First-principles data

crystal; space group; case; functional; remark; formation enthalpy [eV atom⁻¹]
La4SbSe2S; Imma; -; DFT (LDA); doubtful: it includes the strain energy of another functional's geometry; -1.88
NbPd2; I4/mmm; -; DFT-PBEsol; -; -0.40
Cd4SiGe3P4As4; P1; -; LAK; doubtful: it includes the strain energy of another functional's geometry; -0.19
ScAsSe; Pnma; -; r2SCAN+D3(BJ)-ATM; -; -1.41
Sc4CoNi3; P4/mmm; -; WC; doubtful: it includes the strain energy of another functional's geometry; -0.47
PdF4; Cmce; -; PET-MAD-S 1.6 (machine-learned potential); doubtful: it includes the strain energy of another functional's geometry; -1.29
Ca5Zn4Ga; P4/mmm; -; vdW-DF; doubtful: it includes the strain energy of another functional's geometry; -0.34
NiI3; R-3; ultrathin sheet, 1 layer; SevenNet-0 (machine-learned potential); doubtful: it includes the strain energy of another functional's geometry; -0.26
LaSO; Cmce; -; MACE-MPA-0 (machine-learned potential); -; -2.75
Ba6PdAg5; Cmmm; -; DFT-PBEsol; -; -0.24
ZrMoO5; C2/c; -; DFT-PBEsol; -; -2.55
NaIBr2; P63/mmc; -; SCAN+rVV10; doubtful: it includes the strain energy of another functional's geometry; -1.13
Ba2HgO2Br2; C2/m; -; DFT-HSE06; -; -2.10
CuZnGaS3; Cm; -; r2SCAN+D4; -; -0.84
La3YCo2In2; Cm; -; DFT-r2SCAN; -; -0.28
Ba6Se5; C2/m; -; DFT-r2SCAN; -; -2.14
Co3Ni2Ag; P-6m2; -; DFT-PBEsol; -; 0.15
Mg4ZnSTe2Se2; P1; -; DFT-HSE06; -; -1.16
Ti5In; P-62m; -; BEEF-vdW; doubtful: it includes the strain energy of another functional's geometry; -0.03
MnPt4Fe5; P4/m; -; DFT-r2SCAN; doubtful: it includes the strain energy of another functional's geometry; -0.28
ScTeSe; Cmcm; -; PET-OMAD-S (machine-learned potential); -; -1.25
Ag2Au6Sn; Imm2; -; DFT-HSE06; -; -0.04
Ni2PtF8; C2/m; -; r2SCAN+rVV10; not the ground state; -1.90
Cs2KRbHg2Te2; P4222; -; DFT-HSE06; -; -0.83